DFT results

compound; space group; system; functional; longest distance from Ga to its first shell of neighbours [Å]; strain normal to the (100) plane [%]
ordered Sc0.125Ga0.125Al0.75N; C2/m; biaxial ε∥ = +0.75%, (100) plane; DFT-PBEsol; 2.113; -0.571